Calculated properties

formula, space group, system, method, remark, result
TaSiC2, P6_3mc, -, LDA, -, "near-Fermi-level density of states (DOS, window half-width ≈ 0.2 eV) 0.345 states/eV per atom"
SrS2, I4/mcm, -, GGA-PBEsol, -, cell volume per atom 23.0 Å³/atom
Rh, R-3m, -, AM05, -, "near-Fermi-level density of states (DOS, window half-width ≈ 0.2 eV) 1.516 states/eV per atom; average v_F 4.021 10⁵ m/s"
Sc2C, Pnnm, -, GGA-PBEsol, -, computed band gap 0.00 eV
MnFr2Cl6, Fm-3m, -, HSE, -, cell volume per atom 33.3 Å³/atom
AuLaF6, Fm-3m, -, r²SCAN, without LO-TO splitting, highest optical phonon frequency at Γ 554 1/cm
HgZnCo2Pt8, I4/mmm, -, GGA-PBEsol, -, "near-Fermi-level density of states (DOS, window half-width ≈ 0.4 eV) 0.850 states/eV per atom; spin polarization near E_F -25.78 %; Hill shear modulus 79.90 GPa; Young's modulus (Voigt–Reuss–Hill average) 215.9 GPa; C11 324.2 GPa; C12 213.7 GPa"
BeAg2Br4, I-42m, -, SCAN+rVV10, -, hole effective mass (harmonic mean over directions) 0.943 m_e
chalcopyrite SnZnSb2, -, ε_biax = -0.75% in the (110) plane, r²SCAN, -, cell volume per atom 31.2 Å³/atom
SnCu2SiO6, Pmm2, -, GGA-PBEsol, "not the ground state; doubtful: the pseudopotential, basis or grid may have caused an error", computed band gap 0.87 eV
FeMn2Mo3W3Nb3, Imm2, -, rVV10, doubtful: it includes the strain energy of another functional's geometry, formation energy per atom -0.01 eV per atom
Se4I4Br3Cl, P1, -, LDA, doubtful, conduction-band effective mass 0.81 m_e